crystal, space group, functional, bulk elastic modulus [GPa]
GaIn2As2Sb, I-4m2, DFT (PBEsol), 53
ScAuGe, F-43m, DFT (PBEsol), 109